DFT results

DFT (r2SCAN) predicts that the (100) surface of Nb2WTiO8 (niobium tungsten titanium oxide) (space group Cmmm) (10.2 Å film) has a work function of 4.0 eV.
DFT-LDA predicts that the (10-11) surface of Au8AgZn6 intermetallic (space group R-3) (11.9 Å film) (remark: doubtful: the cells may differ in a second way, such as a distortion that only some of them made, so their differences needn't come from the stated change) has a work function of 4.4 eV.